YTaSb (space group P4/nmm), on the lattice of YHfSb
functional: r²SCAN
e-ph resistivity at 300 K (I ∥ ab): 30.11 uOhm cm
phonon-limited electrical resistivity ρc at 300 K: 62.14 uOhm cm
electron-phonon coupling constant λ: 0.337
electronic MFP λe (T = 300 K): 5.653 nm

C₂HfSi (space group P6₃mc)
functional: PET-OMat-S (machine-learned potential)
cell volume per atom: 13.4 Å³/atom